Crystal; Space group; Functional; Result
Sr₂Ni₅B₄; No. 12; r2SCAN; "colour CIELAB (L*) 77; colour CIELAB (a*) 3; colour CIELAB (b*) 6; colour CIELAB (C*) 6"
Eu2RuH6; Fm-3m; r2SCAN; "gap slope with pressure -14.7 meV/GPa; calculated gap slope with log volume 0.83 eV; calculated least direct gap slope with log volume 0.76 eV; log moment slope with log volume 0.02; hydrostatic bulk modulus 56.5 GPa"
GeAs₂; No. 55; r²SCAN+rVV10; "electron mass within layers 0.17 m_e; electron density of states mass 0.34 m_e; effective density of conduction states at 300 K 5e+18 per cm³; distance to the next conduction band 0.00 eV; hole mass 0.54 m_e; hole mass within layers 0.44 m_e"
Ti₃VW; No. 2; r2SCAN; formation energy 0.03 eV per atom
Ag₂TeO₅; No. 9; HSE06; "calculated least direct gap 1.29 eV; calculated band gap with spin-orbit coupling 1.26 eV; calculated least direct gap with spin-orbit coupling 1.29 eV"
NaGaP; No. 12; r2SCAN; "electron density of states mass 0.40 m_e; effective density of conduction states at 300 K 6.2e+18 per cm³; distance to the next conduction band 0.63 eV; hole mass 0.65 m_e; hole density of states mass 1.2 m_e; effective density of valence states at 300 K 3.5e+19 per cm³"
V₄InGeN₂; No. 187; r2SCAN; "mean Bader basin volume (V) 9.8 Å³; mean Bader basin volume (In) 22.4 Å³; mean Bader basin volume (Ge) 19.4 Å³; mean Bader basin volume (N) 10.3 Å³"
LaNiPdSb2; P4/nmm; r2SCAN; "colour CIELAB (L*) 74; colour CIELAB (a*) 2; colour CIELAB (b*) 2; colour CIELAB (C*) 3"
C₆H₁₅N₃O₉; No. 4; HSE06; "calculated least direct gap 5.31 eV; calculated band gap with spin-orbit coupling 5.31 eV"
Cs₃KZn₂Sn₂; No. 6; r²SCAN shifted to the HSE06 gap; "calculated onset above band gap 0.03 eV; onset of direct absorption at 10 per μm 1.60 eV; direct absorption at 589 nm 40 per μm; efficiency of an ideal solar cell 0.5 μm thick by direct absorption 27.1 %"
Zr₂Co₃Pt; No. 166; r2SCAN; "interband ε2 (0.5 eV) 59; interband ε2 (0.75 eV) 57; interband ε2 (1 eV) 48; interband ε2 (1.25 eV) 43; interband ε2 (1.5 eV) 41; interband ε2 (2 eV) 27"
K₉BiP₄S₁₆; No. 18; r²SCAN+rVV10; "electrons per atom (filled shells, K 3p) 6.0; band centre from the valence band top (filled shells, K 3p) -13.02 eV; electrons per atom (filled shells, Bi 6s) 2.0; band centre from the valence band top (filled shells, Bi 6s) -9.93 eV; electrons per atom (filled shells, Bi 6p) 2.1; electrons per atom (filled shells, P 3p) 2.8"